Ba3AgRu2O9 [P63/mmc] | DFT-r2SCAN | maximum local magnetic moment 1.27 Bohr magnetons | saturation magnetic polarisation J_s 0.00 T | spin polarization ratio at the Fermi energy (absolute value) 0.00 % | energy by which FM order is favored over the best competing order -9 meV per magnetic atom